DFT results

Task: estimate the transition-state theory on optB88-vdW//r2SCAN+rVV10 (no better than guessing on published processes) result for the initial uptake of tetrakis(ethylmethylamido)hafnium after the inhibitor 3-hexyne (100 Pa; a full layer wherever it stays) on clean Cu(111) surface versus an a-SiO2 surface with 4.1 OH groups per nm² (precursor at 10 Pa) (remark: r2SCAN+rVV10 missed its lab check on sticking probabilities; first steps on ideal surfaces, not a film's selectivity; one patch of a glass that a learned potential made; the slab has a lower form; this approach missed its lab check on selectivity; uptake on Cu(111) is rough; uptake on SiO2 may be too high).
Answer: orders of magnitude by which uptake on Cu(111) is faster than on SiO2 at 150 °C 0.0, orders of magnitude by which uptake on Cu(111) is faster than on SiO2 at 250 °C 0.0 and orders of magnitude by which uptake on Cu(111) is faster than on SiO2 at 350 °C -0.3